Computed values

Compound; Symmetry; Functional; Result
Zr6BAs2; P-62m; r²SCAN; "mean Bader basin volume (Zr) 17.1 Å³; mean Bader basin volume (B) 16.7 Å³; mean Bader basin volume (As) 24.7 Å³"
La3Ir2Sn4; C2/m; r²SCAN; "mean Bader basin volume (La) 24.0 Å³; mean Bader basin volume (Ir) 25.3 Å³; mean Bader basin volume (Sn) 28.4 Å³"
C₁₀H₅Ag₂N₃O₄; #9; r²SCAN+rVV10; "mean Bader basin volume (Ag) 22.6 Å³; mean Bader basin volume (C) 8.2 Å³; mean Bader basin volume (O) 15.6 Å³; mean Bader basin volume (N) 12.7 Å³; mean Bader basin volume (H) 5.0 Å³"
Al₃CaZn₂; #191; r²SCAN; "mean Bader basin volume (Ca) 14.7 Å³; mean Bader basin volume (Zn) 22.1 Å³; mean Bader basin volume (Al) 17.6 Å³"
Ag₂MnSbSe₄; #31; r²SCAN+rVV10; "mean Bader basin volume (Ag) 23.5 Å³; mean Bader basin volume (Mn) 15.1 Å³; mean Bader basin volume (Sb) 26.2 Å³; mean Bader basin volume (Se) 31.8 Å³"
Al₃CuGe₂Zr₃; #189; r²SCAN; "mean Bader basin volume (Zr) 15.4 Å³; mean Bader basin volume (Cu) 22.1 Å³; mean Bader basin volume (Al) 11.0 Å³; mean Bader basin volume (Ge) 26.0 Å³"
KNaMoS4; P21/m; r²SCAN+rVV10; "mean Bader basin volume (K) 21.2 Å³; mean Bader basin volume (Na) 9.7 Å³; mean Bader basin volume (Mo) 14.2 Å³; mean Bader basin volume (S) 34.3 Å³"
Ca₃Cu₃Mg; #11; r²SCAN; "mean Bader basin volume (Ca) 20.9 Å³; mean Bader basin volume (Mg) 10.5 Å³; mean Bader basin volume (Cu) 33.8 Å³"
AlPt₂Sr₂; #43; r²SCAN; "mean Bader basin volume (Sr) 19.6 Å³; mean Bader basin volume (Pt) 33.5 Å³; mean Bader basin volume (Al) 14.3 Å³"
LiO₄Tl₃; #121; r²SCAN; "mean Bader basin volume (Li) 3.3 Å³; mean Bader basin volume (Tl) 22.0 Å³; mean Bader basin volume (O) 15.7 Å³"
Hf2NiAg3; P4mm; r²SCAN; "mean Bader basin volume (Hf) 14.4 Å³; mean Bader basin volume (Ni) 16.2 Å³; mean Bader basin volume (Ag) 19.5 Å³"
Sr(OH)Cl·4H₂O; #2; r²SCAN+rVV10; "mean Bader basin volume (Sr) 16.4 Å³; mean Bader basin volume (O) 16.3 Å³; mean Bader basin volume (H) 2.1 Å³; mean Bader basin volume (Cl) 33.7 Å³"
Ag₄Ca₃Sc; #123; r²SCAN; "mean Bader basin volume (Ca) 15.0 Å³; mean Bader basin volume (Sc) 12.6 Å³; mean Bader basin volume (Ag) 32.8 Å³"
Cl₆Cs₂LiTi; #71; r²SCAN+U+rVV10; "mean Bader basin volume (Cs) 33.9 Å³; mean Bader basin volume (Li) 3.9 Å³; mean Bader basin volume (Ti) 9.5 Å³; mean Bader basin volume (Cl) 29.5 Å³"
Ti2Ta; P-1; r²SCAN; "mean Bader basin volume (Ti) 15.2 Å³; mean Bader basin volume (Ta) 22.5 Å³"
Ba₂Cl₆LiNa; #14; r²SCAN+rVV10; "mean Bader basin volume (Na) 8.4 Å³; mean Bader basin volume (Li) 3.6 Å³; mean Bader basin volume (Ba) 26.1 Å³; mean Bader basin volume (Cl) 31.7 Å³"
Ba₂GaSe₅Zr; #36; r²SCAN+rVV10; "mean Bader basin volume (Ba) 26.5 Å³; mean Bader basin volume (Ga) 15.5 Å³; mean Bader basin volume (Zr) 15.1 Å³; mean Bader basin volume (Se) 33.7 Å³"
KVOF4; P21/c; r²SCAN; "mean Bader basin volume (K) 19.6 Å³; mean Bader basin volume (V) 6.3 Å³; mean Bader basin volume (O) 17.3 Å³; mean Bader basin volume (F) 14.4 Å³"
AlIn₄S₆; #9; r²SCAN+rVV10; "mean Bader basin volume (In) 21.4 Å³; mean Bader basin volume (Al) 5.1 Å³; mean Bader basin volume (S) 31.3 Å³"
As₄La₃Sr; #13; r²SCAN+rVV10; "mean Bader basin volume (Sr) 19.7 Å³; mean Bader basin volume (La) 23.2 Å³; mean Bader basin volume (As) 37.4 Å³"
MnC4N6; P42/mnm; r²SCAN; "mean Bader basin volume (Mn) 10.1 Å³; mean Bader basin volume (C) 7.6 Å³; mean Bader basin volume (N) 19.3 Å³"
Ag₉Ca₂Y; #166; r²SCAN; "mean Bader basin volume (Ca) 15.0 Å³; mean Bader basin volume (Y) 19.0 Å³; mean Bader basin volume (Ag) 22.6 Å³"
BaSrSn2; Amm2; r²SCAN; "mean Bader basin volume (Ba) 31.7 Å³; mean Bader basin volume (Sr) 23.9 Å³; mean Bader basin volume (Sn) 47.3 Å³"
I₄Ra₄Si; #12; r²SCAN+rVV10; "mean Bader basin volume (Ra) 36.7 Å³; mean Bader basin volume (Si) 57.5 Å³; mean Bader basin volume (I) 53.8 Å³"